PBEsol run on BiSbO3 [Pna21], -1.5% uniaxial strain along [100] finished: theoretical Eg (direct) = 2.239 eV
SCAN run on trigonal ordered In₀.₅Ga₀.₅Sb [P3m1, trigonal] finished: V/N = 31.7 A^3/atom
SevenNet-l3i5 (machine-learned potential) run on Nb3Ru4Cu [I4/mmm] finished: V/N = 15.4 A^3/atom
PBEsol run on cubic CaMgAgGa [F4̄3m, cubic] finished: C44 = 31.67 GPa, polarization-averaged intraband plasma energy = 5.829 eV, (ρλ)_avg over directions = 11.32 10⁻¹⁶ Ω m², Poisson's ratio νH in the Hill approximation = 0.315, polycrystalline longitudinal elastic wave velocity vl = 4.071 km s⁻¹, aggregate shear-wave velocity VS = 2.115 km s⁻¹
PBEsol run on tetragonal MgCu₂SiTe₄ [I4̄2m, tetragonal] finished: C13 = 44.87 GPa, C33 = 68.74 GPa, C44 = 27.86 GPa, Poisson's ratio νH in the Hill approximation = 0.331, polycrystalline longitudinal elastic wave velocity vl = 3.943 km s⁻¹, aggregate shear-wave velocity VS = 1.981 km s⁻¹
WC run on cubic IrNiCuAl [F4̄3m, cubic], with the lattice vectors of IrPtCuAl finished: DOS near EF (about ±0.2 eV) = 0.533 states/eV per atom, average Fermi velocity = 4.002 10⁵ m/s, maximum site-projected spin moment = 0.000 μB
LDA run on tetragonal BaSr₂Mg [P4/mmm, tetragonal] finished: resistivity–mean free path product in the basal plane = 23.64 10⁻¹⁶ Ω m², ρλ along the c-axis = 30.43 10⁻¹⁶ Ω m²
HSE06 run on hexagonal Pt₂Si₃ [P6₃/mmc, hexagonal] finished: V/N = 15.8 A^3/atom
PBEsol run on NiAs-type ScTe [P6₃/mmc, hexagonal], -1% axial strain in the [11̄00] direction finished: DOS near EF (about ±0.2 eV) = 0.801 states/eV per atom, average Fermi velocity = 3.150 10⁵ m/s
PBEsol run on tetragonal ScTiAg₄Al₂ [P4/mmm, tetragonal] finished: V/N = 16.7 A^3/atom
r2SCAN+rVV10 run on orthorhombic Sr₂TaNO₃ [Cmcm, orthorhombic], -2.4% equibiaxial strain in (010) finished: V/N = 14.2 A^3/atom
r2SCAN run on tetragonal PdPt₅Sn₂ [I4/mmm, tetragonal] finished: ΔHf = -0.43 eV atom⁻¹